Computed values

With HSE06+SOC, we obtain for Bi2Ni4Ti3Sb2 [I-42m] a Seebeck coefficient α at 300 K without doping of 71 μV/K.

Calculations on gold-197 Mössbauer spectra of AuCa3Si3 [C2/m] with r2SCAN yield an Au quadrupole splitting of 4.87 mm/s, a principal EFG component Vzz at the Au site of 45.9 ×10²¹ V/m² and an EFG asymmetry parameter η at the Au site of 0.01.